Calculated properties

SrCu$_2$SiTe$_4$ (I222, orthorhombic) by PET-OMat-S (machine-learned potential) -> lowest optical phonon at the zone centre (negative if imaginary) -43.64 cm⁻¹
rhombohedral barium bismuthate (R$\bar{3}$, rhombohedral), applied [1$\bar{1}$00]–[0001] shear of +1.12% by DFT-r2SCAN (remark: doubtful: the cells may differ in a second way, such as a distortion that only some of them made, so their differences needn't come from the stated change) -> lowest optical phonon at the zone centre (negative if imaginary) 45.21 cm⁻¹
Hf4N (Pm-3m), -0.75% uniaxial strain along [001] by HSE03 -> lowest optical phonon at the zone centre (negative if imaginary) 90.90 cm⁻¹
WFe$_2$Ni (P4/mmm, tetragonal), at p = 7.5 GPa by DFT-PBEsol -> lowest optical phonon at the zone centre (negative if imaginary) 158.7 cm⁻¹
NiLuZn (P$\bar{6}$2m, hexagonal) by SevenNet-l3i5 (machine-learned potential) -> lowest optical phonon at the zone centre (negative if imaginary) 40.83 cm⁻¹
AgRhS$_2$ (R$\bar{3}$m, rhombohedral) by DFT-PBEsol -> lowest optical phonon at the zone centre (negative if imaginary) 68.93 cm⁻¹
SbTe$_5$ (P2/m, monoclinic), +3% (001) biaxial strain, out-of-plane dimension fixed by DFT-r2SCAN -> lowest optical phonon at the zone centre (negative if imaginary) -56.64 cm⁻¹
ScIrGa$_2$ (Cmcm, orthorhombic) by PET-OMat-S (machine-learned potential) -> lowest optical phonon at the zone centre (negative if imaginary) 69.95 cm⁻¹